Simulation summary

Calculations on ZrTi2CuN [P4/mmm] with PBEsol yield a formation energy from the elements of -0.9 eV per atom.
With r²SCAN, we obtain for Na2RuClBr5 [I4mm] a formation energy from the elements of -1.1 eV per atom.
Calculations on Na2CaZnF6 [Fm-3m] with HSE06 yield a formation energy from the elements of -3.0 eV per atom.
With r²SCAN, we obtain for Pt3AuInSn [P3m1] a formation energy from the elements of -0.3 eV per atom.
Calculations on V6CoSe2 [P-62m] with PBEsol yield a formation energy from the elements of -0.3 eV per atom.
With revTPSS, we obtain for B3PAsSb [P3m1] (remark: doubtful: it includes the strain energy of another functional's geometry) a formation energy from the elements of 0.1 eV per atom.
With HSE06, we obtain for Sr2AgCd [Amm2] a formation energy from the elements of -0.3 eV per atom.
Calculations on SrAl2Ga2S7 [P-1] with LDA (remark: doubtful: it includes the strain energy of another functional's geometry) yield a formation energy from the elements of -1.2 eV per atom.